At the TASK level, an O vacancy near the interface of amorphous Al$_{2}$O$_{3}$ on the (001) surface of bixbyite In$_{2}$O$_{3}$ (0.0 Å into the bixbyite In2O3 from interface 1, at a site bonded to 1 Al + 2 In) (remark: one site in one model; a metastable level in HSE06; not converged with the cell's size; the same calculation in HSE06 missed its lab check) shows a transition level above valence band of bixbyite In2O3 (+2/+1) of 2.03 eV and a transition level above valence band of bixbyite In2O3 (+1/0) of 1.30 eV.